Computed values

Crystal	Symmetry	Case	Method	Remark	Result
HfRh	No. 51	-	DFT (PBEsol)	without LO-TO splitting	top zone-centre optical mode 161 cm-1
Ti2TaAl3	P-3m1	-	r2SCAN meta-GGA	-	ΔH_f -0.28 eV per atom
KLi2P	No. 225	-	HSE06 hybrid DFT	doubtful	electron effective mass m* 0.53 m_e
Mg2SSe4TeZn4	No. 1	-	SCAN+rVV10	-	calculated smallest direct gap 2.167 eV
AlBaCu2	No. 166	+2.25% strain along the [0001] axis, no transverse cell relaxation	PET-MAD-S 1.6 (machine-learned potential)	-	strain energy 2.695 meV/atom; uniaxial stress (tension positive) 1.686 GPa
Pb3SeTe2	No. 71	constrained to the Ba3SeTe2 lattice	rev-vdW-DF2	-	calculated smallest direct gap 0.752 eV
Ga2S2Se2Sr	No. 66	-	r2SCAN meta-GGA	-	low-frequency dielectric constant 9.4
AcBr2I	No. 63	-	r2SCAN meta-GGA	-	ΔH_f -2.35 eV per atom